Crystal & Space group & Case & Theory & Result \\
\hline
CuAg2AsO4 & P1, no. 1 & Ni at an interstitial site (Ni_i) & the study of a defect (r2SCAN, against HSE06's band edges) & defect's formation energy in mid-gap, under the growth that favours it 2.23 eV; interstitial's formation energy in mid-gap, from its element 0.36 eV \\
SnRb2O2S(010) slab & Cmcm, no. 63 & against: Si & HSE06, as a correction to r2SCAN+rVV10 & ionisation energy by HSE06 5.92 eV; electron affinity by HSE06 2.44 eV \\
Os2Sc & P6_3/mmc, no. 194 & - & r2SCAN meta-GGA & bulk modulus 252 GPa \\
PdTl2Br4 & P4/mmm, no. 123 & - & r2SCAN+rVV10 & density 5.95 g/cm³; energy above competing phases 11 meV/atom; cohesive energy 2.87 eV/atom \\